DFT results

Q: What does r2SCAN+rVV10 give for Ba8PdN2 in C2/m?
A: The net magnetization is 0.04 μ_B/atom.

Q: What does r2SCAN give for CeYGa3 in Cmcm?
A: The net magnetization is 0.00 μ_B/atom.

Q: What does r2SCAN+U give for KCaPuCl6 in P-31c?
A: The net magnetization is 0.56 μ_B/atom.

Task: estimate the r2SCAN result for RhPd9Pt2 in P4/mmm.
Answer: net magnetization 0.45 μ_B/atom

Q: What does r2SCAN+U give for SrCuVO4(OH) in P212121?
A: The net magnetization is 0.00 μ_B/atom.

Q: What does r2SCAN give for RuRh2Pt3 in P21/m?
A: The net magnetization is 0.00 μ_B/atom.

Task: estimate the r2SCAN result for Ba2Sr6Mg in P-6m2.
Answer: net magnetization 0.12 μ_B/atom

Task: estimate the r2SCAN result for NiCo4VS8 in R3m.
Answer: net magnetization 0.00 μ_B/atom

Q: What does r2SCAN+U give for Cs2Fe2P3O8F7 in Aea2?
A: The net magnetization is 0.00 μ_B/atom.

Task: estimate the r2SCAN result for Sr3O2(AsO4) in Cmc21.
Answer: net magnetization 0.00 μ_B/atom

Task: estimate the r2SCAN result for LaTiGe in I4/mmm.
Answer: net magnetization 0.68 μ_B/atom

Task: estimate the r2SCAN+rVV10 result for Rb2NiCrSe4 in Fddd.
Answer: net magnetization 0.00 μ_B/atom